Computed values

Task: estimate the PW91 result for a two-dimensional (2D) nanosheet of Ge2WCrTe6.
Answer: calculated band-gap energy 0.0 eV

Task: estimate the PBEsol result for tetragonal Nb2PbSrO6 (space group P4/mmm).
Answer: calculated band-gap energy 0.0 eV